Computed values

Within r2SCAN+rVV10, Sn(NEtMe)4 adsorbed on α-cristobalite SiO2(101) with 4.9 single silanols per nm² (adsorbed as the whole molecule, 0.61 per square nanometre) is found to have a deformation energy of the surface of 0.38 eV, a deformation energy of the adsorbate of 0.33 eV, an interaction energy of the deformed adsorbate and surface of -2.21 eV and a nonlocal dispersion term of the adsorption energy of -0.70 eV.

Within r2SCAN+rVV10, GaCl$_{3}$ adsorbed on a β-Si$_{3}$N$_{4}$(0001) surface terminated with 6.0 NH$_{2}$ nm⁻² and 6.0 NH nm⁻² (adsorbed as the whole molecule, 0.67 per square nanometre) is found to have a deformation energy of the surface of 0.62 eV, a deformation energy of the adsorbate of 0.58 eV, an interaction energy of the deformed adsorbate and surface of -3.30 eV, a nonlocal dispersion term of the adsorption energy of -0.33 eV, a zero-point energy change on adsorption of 0.02 eV and a highest harmonic wavenumber of the adsorbate of 399 cm-1.